First-principles data

When Cs$_{4}$H$_{2}$ClF (Imma) is calculated with r2SCAN+rVV10, the electron effective mass m$_{n}$* (density of states) is 2.4 m_0, the effective density of states in the conduction band at 300 K is 9.4e+19 cm^-3, the energy offset of the second conduction band from the first is 0.01 eV, the m$_{h}$* is 13 m_0, the valence-band density-of-states effective mass is 12 m_0 and the N$_{v}$ at 300 K is 9.9e+20 cm^-3.
When Cr$_{2}$AsSe (P$\bar{6}$m2) is calculated with r2SCAN, the 3d orbital population per Cr atom (occupied states) is 4.9, the chromium 3d band centre (filled states only, Fermi level at zero) is -2.40 eV, the 4s orbital population per As atom (occupied states) is 1.6, the arsenic 4s band centre (filled states only, Fermi level at zero) is -11.44 eV, the 4p orbital population per As atom (occupied states) is 3.9 and the arsenic 4p band centre (filled states only, Fermi level at zero) is -3.41 eV.
We ran r2SCAN+rVV10 on La$_{6}$Sb$_{2}$TeS$_{3}$ (C2/m) and found that its absorption cross section per unit volume of a small sphere in water from 400 to 700 nm is 14 μm²/μm³ and its absorption cross section per unit volume of a small sphere in water from 700 to 1350 nm is 17 μm²/μm³.
When BaPd(SO4)2 (C2/m) is calculated with r2SCAN, the ratio of bulk to shear moduli (K/G) is 2.34, the longitudinal acoustic velocity is 3.61 km s⁻¹, the sound velocity v$_{T}$ (shear mode) is 1.88 km s⁻¹, the mean sound speed is 2.11 km s⁻¹, the Debye temp. is 250 K and the κ$_{L}$,min is 0.65 W/mK.
We ran r2SCAN+rVV10 on ZnNpBr6 (P-31m) and found that its formation energy is -1.34 eV atom⁻¹.
When LaScRuO$_{6}$ (P312) is calculated with r2SCAN, the principal EFG component V$_{zz}$ at the O site is 4.71 ×10²¹ V/m², the EFG asymmetry parameter η at the O site is 0.48, the magnitude of e²qQ/h at the O site is 2.92 MHz and the highest O NQR frequency is 0.840 MHz.
When Cs$_{2}$SeOF$_{4}$ (Cmcm) is calculated with r2SCAN, the formation energy is -2.29 eV atom⁻¹.
Experimentally, AgSbS2 (C2/c) has a band gap of 1.7 eV (miargyrite). We ran HSE06 on alpha-silver antimony disulfide (C2/c) and found that its computed minimum direct band gap is 2.28 eV, its computed fundamental gap including spin–orbit effects is 2.09 eV and its computed smallest same-k valence-to-conduction gap with SOC is 2.25 eV.
We ran r2SCAN on Nb$_{3}$AuC (Cmcm) and found that its B$_{0}$ is 209 GPa.
We ran r2SCAN on Zr$_{4}$Fe$_{4}$Si$_{7}$ (I4/mmm) and found that its real part ε$_{1}$ of the complex permittivity for 633 nm light is 5.0 and its imaginary part of the dielectric function at 633 nm is 21.
When sodium zinc orthosilicate (Pc) is calculated with HSE06, the computed minimum direct band gap is 5.30 eV and the computed fundamental gap including spin–orbit effects is 5.11 eV.
When Rb2FeF5 (Pnma) is calculated with r2SCAN+U, the d$_{NN}$(Fe–F) is 1.90 angstrom and the d$_{NN}$(Rb–F) is 2.82 angstrom.